Simulation summary

DFT (r2SCAN) predicts that Pd7Ag5 (#25) has an electronic density of states near the Fermi level (within about 0.4 eV) of 0.754 states/eV per atom.

DFT (r2SCAN) gives InClBr2 (C2) a theoretical band gap E_g of 3.37 eV.

DFT (PBEsol) predicts that LaCu6Si2 (#123) has a K_0 of 131 GPa.

hybrid DFT (HSE06) predicts that Cs4AgI3 (Cmmm) has a lattice parameter a of 11.08 angstrom, a cell parameter along the b axis of 15.64 angstrom and a unit-cell parameter c of 5.523 angstrom.

DFT (PBEsol) gives Sn substituting for Se in zinc-blende ZnSe (F-43m) (1 in 16) a total magnetic moment per cell of 2 Bohr magnetons and a highest spin moment of any atom of 0.357 Bohr magnetons.

DFT (r2SCAN) gives a neutral vacant titanium site (VTi) (site 3 of 4) in ordered Hf0.125Ti0.875N (#65) (32-atom cell) a mean outward relaxation of the nearest neighbours around the defect of 0.071 angstrom and a maximum host-atom displacement Δr_max of 0.094 angstrom.

SevenNet-l3i5 (machine-learned potential) gives neutral boron in an interstitial position (B_i) in UCu4Al8 (#139) (26-atom cell, from the pure elements) an E_f of 0.86 eV.

v2-sregTM predicts that CrV2S4 (#2) has an electronic density of states near the Fermi level (within about 0.4 eV) of 0.485 states/eV per atom and a highest spin moment of any atom of 2.470 Bohr magnetons.